We ran DFT (r2SCAN) on T′-phase samarium cuprate and found that its E$_{form}$ is -2.90 eV atom⁻¹.
When YbAsO4 (I41/amd) is calculated with DFT (r2SCAN), the E$_{form}$ is -2.40 eV atom⁻¹.
When monoclinic Sr$_{3}$NbO$_{6}$ (P2$_{1}$/c) is calculated with DFT (r2SCAN), the E$_{form}$ is -2.91 eV atom⁻¹.
We ran DFT (r2SCAN) on orthorhombic Li$_{4}$Ba$_{3}$As$_{4}$ (Immm) and found that its E$_{form}$ is -1.12 eV atom⁻¹.
When Ba3CaS4 (Cmmm) is calculated with r2SCAN+rVV10, the E$_{form}$ is -2.40 eV atom⁻¹.
We ran DFT (r2SCAN) on α-hafnium oxide phosphate and found that its E$_{form}$ is -3.12 eV atom⁻¹.
We ran DFT (r2SCAN) on ZnSO4·H2O (C2/c) and found that its E$_{form}$ is -1.43 eV atom⁻¹. When it is measured, the formation enthalpy is -310.6 kcal/mol for ZnSO4(H2O), or -1.497 eV/atom (298 K).
When Ag2CdSiTeS3 (Cm) is calculated with DFT (r2SCAN), the E$_{form}$ is -0.46 eV atom⁻¹.
We ran DFT (r2SCAN) on heideite (FeTi$_{2}$S$_{4}$) and found that its E$_{form}$ is -1.33 eV atom⁻¹.
We ran DFT (r2SCAN) on Ca2PtRhO6 (C2/m) and found that its E$_{form}$ is -1.86 eV atom⁻¹.
When orthorhombic SrZnHf$_{2}$N$_{4}$ (Cmcm) is calculated with DFT (r2SCAN), the E$_{form}$ is -1.42 eV atom⁻¹.
When monoclinic Cu(BF$_{4}$)F (C2/c) is calculated with DFT (r2SCAN), the E$_{form}$ is -2.53 eV atom⁻¹.
When cubic perovskite strontium ferrate(IV) (Pm$\bar{3}$m) is calculated with r2SCAN+U, the E$_{form}$ is -2.24 eV atom⁻¹.
When monazite-type lanthanum arsenate is calculated with DFT (r2SCAN), the E$_{form}$ is -2.61 eV atom⁻¹. As measured, LaAsO4 (P21/c) has a formation enthalpy of -1556.9 kJ/mol (298 K).
We ran r2SCAN+rVV10 on triclinic RuC$_{4}$O$_{4}$F$_{6}$ (P$\bar{1}$) and found that its E$_{form}$ is -1.44 eV atom⁻¹.
We ran DFT (r2SCAN) on tetragonal Bi$_{2}$Cu$_{2}$O$_{2}$TeSe (P4mm) and found that its E$_{form}$ is -0.66 eV atom⁻¹.